Simulation summary

| Crystal | System | Functional | Remark | Quadrupole coupling C_Q of ¹¹⁵In [MHz] |
|---|---|---|---|---|
| a-InGaZnO4 (low density, 5.24 g/cc) | In atom (bonded to 6 O at 2.11 to 2.37 Å), quenched structure 1, no defects | r²SCAN with semicore states | such values missed their lab check, which had only other elements; a learned potential made the glass | -162 |